First-principles data

Task: estimate the r²SCAN result for RbTlC4O4 (space group Cm).
Answer: density 4.07 g/cm³ and cohesive energy 5.35 eV/atom

Q: What does r²SCAN give for BaN2 (space group C2/c)?
A: The density is 4.96 g/cm³ and the states at Fermi level is 0.48 per eV per atom.

Q: What does r²SCAN give for LiNi3O4 (space group Pm-3m)?
A: The density is 6.06 g/cm³, the energy above competing phases is 75 meV/atom, the cohesive energy is 4.65 eV/atom and the states at Fermi level is 0.28 per eV per atom.

Task: estimate the r²SCAN+rVV10 result for ClFGe (space group P2_12_12_1).
Answer: density 3.39 g/cm³, energy above competing phases 14 meV/atom and cohesive energy 3.67 eV/atom

Q: What does rev-vdW-DF2 give for CLi2N2 (space group I4/mmm)?
A: The density is 1.53 g/cm³ and the energy above competing phases is -334 meV/atom.
In experiments on it, the density is 1.51 g/cm³ (tetragonal).

Task: estimate the r²SCAN+rVV10 result for Ca3PbSe4 (space group I4/mmm).
Answer: density 5.00 g/cm³, energy above competing phases 14 meV/atom and cohesive energy 4.48 eV/atom

Task: estimate the r²SCAN result for BiK2O4Sc (space group C2/m).
Answer: density 5.31 g/cm³ and cohesive energy 4.60 eV/atom

Task: estimate the r²SCAN result for CCr2Si2Y (space group P4/mmm).
Answer: density 5.20 g/cm³, cohesive energy 5.13 eV/atom and states at Fermi level 0.43 per eV per atom

Q: What does r²SCAN give for LiNbSi2O7·3H2O (space group P1)?
A: The density is 2.81 g/cm³ and the cohesive energy is 5.02 eV/atom.

Task: estimate the r²SCAN result for AgBr5La2S (space group Pm).
Answer: density 5.05 g/cm³ and cohesive energy 4.17 eV/atom

Task: estimate the r²SCAN result for fluorite-type F2Hg.
Answer: density 9.28 g/cm³, energy above competing phases -221 meV/atom and cohesive energy 2.35 eV/atom
Measurements on it find a cohesive energy of 2.25 eV per atom (heats of formation).

Task: estimate the r²SCAN result for AlF4K (space group Amm2).
Answer: density 2.84 g/cm³, energy above competing phases 14 meV/atom and cohesive energy 4.97 eV/atom

Task: estimate the r²SCAN+rVV10 result for ordered LiCd0.5Zn0.5Sb (space group P-4m2).
Answer: density 5.47 g/cm³, energy above competing phases 43 meV/atom and cohesive energy 2.38 eV/atom

Task: estimate the r²SCAN result for H6SrV2 (space group P6/mmm).
Answer: density 3.69 g/cm³, energy above competing phases 67 meV/atom, cohesive energy 3.16 eV/atom and states at Fermi level 0.08 per eV per atom

Task: estimate the r²SCAN result for VMo7 (space group Im-3m).
Answer: density 9.77 g/cm³, energy above competing phases 5 meV/atom, cohesive energy 5.56 eV/atom and states at Fermi level 0.51 per eV per atom

Task: estimate the r²SCAN result for Ba2NiPdH6 (space group Fm-3m).
Answer: density 6.14 g/cm³, energy above competing phases 37 meV/atom, cohesive energy 3.16 eV/atom and states at Fermi level 0.20 per eV per atom

Task: estimate the r²SCAN result for PtSiV (space group Pnma).
Answer: density 10.53 g/cm³, energy above competing phases -97 meV/atom and cohesive energy 5.79 eV/atom

Q: What does GGA-PBEsol give for HfPtRhSc (space group F-43m)?
A: The density is 12.66 g/cm³ and the states at Fermi level is 0.70 per eV per atom.

Task: estimate the r²SCAN+U result for FeLa2LiO6 (space group R-3).
Answer: density 6.43 g/cm³ and energy above competing phases -29 meV/atom

Task: estimate the r²SCAN result for MgN2O3Ta2 (space group C2/m).
Answer: density 8.04 g/cm³, energy above competing phases 176 meV/atom and cohesive energy 6.67 eV/atom

Q: What does r²SCAN give for AgBiHo2O6 (space group R3)?
A: The density is 8.45 g/cm³.

Q: What does r²SCAN+rVV10 give for KRhTe2 (space group R-3m)?
A: The density is 5.97 g/cm³, the energy above competing phases is 15 meV/atom and the cohesive energy is 3.66 eV/atom.

Task: estimate the r²SCAN+rVV10 result for As2P2Si2W (space group R3m).
Answer: density 5.40 g/cm³, energy above competing phases 40 meV/atom and cohesive energy 4.67 eV/atom

Q: What does r²SCAN give for B2CsNbO6 (space group Pmn2_1)?
A: The density is 3.86 g/cm³, the energy above competing phases is -15 meV/atom and the cohesive energy is 6.34 eV/atom.